Computed values

- Cd3MnS3Se (Amm2): MACE-MPA-0+D3(BJ) (machine-learned potential) bulk modulus 53 GPa
- Ni<sub>3</sub>PtLa<sub>2</sub> (R-3m), on the lattice of Ca2PtNi3: MACE-MPA-0 (machine-learned potential) bulk modulus 154 GPa
- Al<sub>5</sub>Cu<sub>4</sub> (P-1): MACE-MPA-0 (machine-learned potential) bulk modulus 103 GPa
- CrW<sub>3</sub>Zr<sub>2</sub> (R-3m): PET-OMat-S (machine-learned potential) bulk modulus 196 GPa